{"compound": "tetragonal SrTiO3(001) with a SrO top layer, originally bare, after O-to-F substitution of 2.5 O per nm² at 2 F per replaced O", "system": "reaction O(surface) + 2 HF(g) → 2 F(surface) + H2O(g), surface area of 1.21 nm² per cell", "method": "HSE06//r2SCAN+rVV10", "remark": "not checked against measurements", "mean reaction energy (from zero up to this coverage) [eV]": -2.51, "mean reaction energy (from 0.8 per nm² up to this coverage) [eV]": -2.46}
{"compound": "rearranged form of bare C54-TiSi2(001), after adsorbing 5.1 N per nm²", "system": "reaction N(g) → N(surface), surface area of 1.57 nm² per cell", "method": "RPBE//r2SCAN+rVV10", "remark": "not checked against measurements; a rebuilt layer, which a real surface needn't reach", "mean reaction energy (from zero up to this coverage) [eV]": -6.05}
{"compound": "I-covered InP(110) at a coverage of 1.4 I atoms/nm², starting from the clean surface", "system": "reaction I(g) → I(surface), surface area of 1.47 nm² per cell", "method": "RPBE//r2SCAN+rVV10", "remark": "r2SCAN+rVV10 missed its lab check on metals", "mean reaction energy (from zero up to this coverage) [eV]": -1.70}
{"compound": "Cl/Si0.5Ge0.5(100)-p(2×2) (buckled dimers) at 4.9 Cl nm⁻², from the clean surface", "system": "reaction 1/2 Cl2(g) → Cl(surface), surface area of 1.23 nm² per cell", "method": "HSE06//r2SCAN+rVV10", "remark": "r2SCAN+rVV10 missed its lab check on metals; one random arrangement of the alloy", "mean reaction energy (from zero up to this coverage) [eV]": -2.36, "mean reaction energy (from 3.3 per nm² up to this coverage) [eV]": -2.19}
{"compound": "S-covered TiN(100) at a coverage of 11.2 S atoms/nm², starting from the clean surface", "system": "reaction H2S(g) → S(surface) + H2(g), surface area of 0.71 nm² per cell", "method": "RPBE//r2SCAN+rVV10", "remark": "not checked against measurements; a rebuilt layer, which a real surface needn't reach", "mean reaction energy (from zero up to this coverage) [eV]": 0.10}
{"compound": "initially bare Ge(100), with buckled dimers (p(2×2)), after adsorbing 6.3 I per nm²", "system": "reaction 1/2 I2(g) → I(surface), 1.28 nm² cell", "method": "rev-vdW-DF2//r2SCAN+rVV10", "remark": "r2SCAN+rVV10 missed its lab check on metals", "mean reaction energy (from zero up to this coverage) [eV]": -1.37, "mean reaction energy (from 4.7 per nm² up to this coverage) [eV]": -1.20}
{"compound": "palladium (111) surface, bare before adsorption, with 3.8 × 10¹⁴ O atoms/cm² adsorbed", "system": "reaction O(g) → O(surface), surface area of 0.79 nm² per cell", "method": "r2SCAN+rVV10", "remark": "this method missed its lab check; its electronic state is in doubt; r2SCAN+rVV10's magnetism here may be an artefact", "mean reaction energy (from zero up to this coverage) [eV]": -4.22}
{"compound": "Si(111) slab with I surface coverage of 2.6 atoms per square nanometre, built from the bare (2×2) surface with adatoms and rest atoms", "system": "reaction 1/2 I2(g) → I(surface), surface area of 1.53 nm² per cell", "method": "HSE06//r2SCAN+rVV10", "remark": "r2SCAN+rVV10 missed its lab check on metals; a rebuilt layer, which a real surface needn't reach", "mean reaction energy (from zero up to this coverage) [eV]": -1.93, "mean reaction energy (from 1.3 per nm² up to this coverage) [eV]": -1.91}
{"compound": "rhodium (111) surface, bare before adsorption, with 16.1 × 10¹⁴ S atoms/cm² adsorbed", "system": "reaction 1/2 S2(g) → S(surface), surface area of 0.75 nm² per cell", "method": "r2SCAN+rVV10", "remark": "this method missed its lab check; a rebuilt layer, which a real surface needn't reach; r2SCAN+rVV10's magnetism here may be an artefact", "mean reaction energy (from zero up to this coverage) [eV]": -2.11, "mean reaction energy (from 12.1 per nm² up to this coverage) [eV]": -1.68}
{"compound": "copper (111) surface, bare before adsorption, with 18.2 × 10¹⁴ Br atoms/cm² adsorbed", "system": "reaction Br(g) → Br(surface), surface area of 0.66 nm² per cell", "method": "RPBE//r2SCAN+rVV10", "remark": "r2SCAN+rVV10 missed its lab check; a lower structure may exist; a rebuilt layer, which a real surface needn't reach", "mean reaction energy (from zero up to this coverage) [eV]": -1.67}
{"compound": "cobalt (0001) surface, bare before adsorption, with 14.3 × 10¹⁴ Cl atoms/cm² adsorbed", "system": "reaction 1/2 Cl2(g) → Cl(surface), surface area of 0.63 nm² per cell", "method": "r2SCAN+rVV10", "remark": "this method missed its lab check; a rebuilt layer, which a real surface needn't reach", "mean reaction energy (from zero up to this coverage) [eV]": -1.88, "mean reaction energy (from 9.5 per nm² up to this coverage) [eV]": -1.05}
{"compound": "initially bare cubic TaN(100), after replacing 10.4 N per nm² by 2 O each", "system": "reaction N(surface) + O2(g) → 2 O(surface) + 1/2 N2(g), 0.77 nm² cell", "method": "r2SCAN+rVV10", "remark": "not checked against measurements; a rebuilt layer, which a real surface needn't reach; r2SCAN+rVV10's magnetism here may be an artefact; the slab may be too thin; the starting surface has a lower form", "mean reaction energy (from zero up to this coverage) [eV]": -6.72}
{"compound": "4H-SiC(000-1) with one H on each top C atom, after adsorbing 3.1 HCl per nm²", "system": "reaction HCl(g) → HCl(surface, split or whole), surface area of 0.98 nm² per cell", "method": "r2SCAN+rVV10", "remark": "this method missed its lab check on metals; a rebuilt layer, which a real surface needn't reach; on the hexagonally stacked one of this polytype's two terraces", "mean reaction energy (from zero up to this coverage) [eV]": -0.74, "mean reaction energy (from 2.0 per nm² up to this coverage) [eV]": -1.26}
{"compound": "initially bare Ag(111), after adsorbing 10.4 O per nm²", "system": "reaction H2O(g) → O(surface) + H2(g), 0.86 nm² cell", "method": "r2SCAN+rVV10", "remark": "this method missed its lab check; a rebuilt layer, which a real surface needn't reach", "mean reaction energy (from zero up to this coverage) [eV]": 1.93}
{"compound": "initially clean rutile SnO2(110) with 7.0 adsorbed HBr molecules per nm²", "system": "reaction HBr(g) → HBr(surface, split or whole), surface area of 1.29 nm² per cell", "method": "HSE06//r2SCAN+rVV10", "remark": "not checked against measurements; a rebuilt layer, which a real surface needn't reach; sensitive to the slab's thickness", "mean reaction energy (from zero up to this coverage) [eV]": -1.29, "mean reaction energy (from 4.7 per nm² up to this coverage) [eV]": -0.32}
{"compound": "β-Si3N4(0001) terminated with 6.0 NH2 and 6.0 NH per nm², at an adsorbed HF coverage of 5.3 per nm²", "system": "reaction HF(g) → HF(surface, split or whole), surface area of 1.50 nm² per cell", "method": "HSE06//r2SCAN+rVV10", "remark": "not checked against measurements", "mean reaction energy (from zero up to this coverage) [eV]": -1.12, "mean reaction energy (from 4.0 per nm² up to this coverage) [eV]": -1.36}